When Sb substituting for Sn in RbSn2Cl5 [Fmmm] (1 in 8) is calculated with r2SCAN, the lattice parameter a is 11.79 Å, the b-axis length is 11.52 Å, the c-axis length is 14.22 Å, the average of the 8 shortest interatomic distances from the doping site is 3.127 Å and the change in cell volume per atom is 2.667 %.

When NiAgRuCu2Al5 [Cm] is calculated with PET-OMat-S (machine-learned potential), the bulk modulus is 119 GPa.

We ran LDA on a neutral Y-on-Ga antisite defect in YSc$_{2}$GaN$_{4}$ [Pm, No. 6] (32-atom cell, from the pure elements) (remark: doubtful: it includes the strain energy of another functional's geometry) and found that its ΔE$_{f}$ is -3.2 eV.

When BaSrSn$_{2}$F$_{12}$ [R-3m, No. 166] is calculated with HSE06, the calculated band gap is 7.4 eV.

We ran r2SCAN+D4 on a free-standing 2D crystal of antimony sulfide and found that its m$_{e}$* is 0.21 mₑ.

We ran PBEsol on LiIn2BiSe2 [I-4m2] and found that its VRH shear modulus G is 13.11 GPa, its Hill-averaged Young's modulus is 34.64 GPa, its elastic tensor component C$_{11}$ is 62.49 GPa, its elastic tensor component C$_{12}$ is 21.96 GPa, its elastic tensor component C$_{13}$ is 26.86 GPa and its elastic tensor component C$_{33}$ is 31.60 GPa.

When a film, in (110) orientation, of Sr$_{2}$PdAg (about 13 Å thick, with Cu for the outermost Ag) is calculated with GAM (remark: doubtful), the DOS within ~0.2 eV of E$_{F}$ is 0.496 states/eV per atom.

When a (100) slab of Pd$_{5}$Au [C2/m, No. 12] (9.0 Å film) is calculated with r2SCAN, the DOS within ~0.2 eV of E$_{F}$ is 1.802 states/eV per atom.

When an Ag atom occupying a Mg lattice site in MgZr$_{3}$Ti$_{2}$ [P4/mmm, No. 123] (1 in 4) is calculated with PBEsol, the substitutional energy is -0.2 eV.

We ran HSE06 on a (100) slab of ScRuNiSi$_{2}$ [I-4m2, No. 119] (11.5 Å film) (remark: doubtful: it includes the strain energy of another functional's geometry) and found that its surface formation energy is 2.3 J/m2.

When a Sr atom occupying a Ba lattice site in BaMg$_{5}$Al$_{2}$ [Immm, No. 71] (12.5% Sr) is calculated with optB88-vdW, the DOS within ~0.4 eV of E$_{F}$ is 0.384 states/eV per atom.

We ran PBEsol on In$_{2}$FeRuGa$_{2}$ [Amm2, No. 38] and found that its ρ is 9.041 g/cm³, its average nearest-neighbor distance is 2.532 Å, its average nearest-neighbor distance around Ru (CN = 14) is 2.913 Å and its average nearest-neighbor distance around Fe (CN = 14) is 2.917 Å.